Computed values

- IrCl* → Ir* + Cl* on Si-precovered Ir(111) (16.5 Si/nm²), 1.03 nm² of surface per periodic cell: r2SCAN+rVV10//rev-vdW-DF2 (remark: this method puts whole depositions too far uphill; the surface itself rearranges; the layer rearranges into a lower form than its reference; an adsorbed state may be short-lived; the layer has a lower arrangement that the search missed; the layer is metastable) energy of reaction with all species adsorbed separately -0.43 eV
- reaction CH* → C* + H* on Ru/Si-terminated CsCl-type RuSi(110): rev-vdW-DF2 (remark: not checked against measurements) energy of reaction with all species adsorbed separately 0.42 eV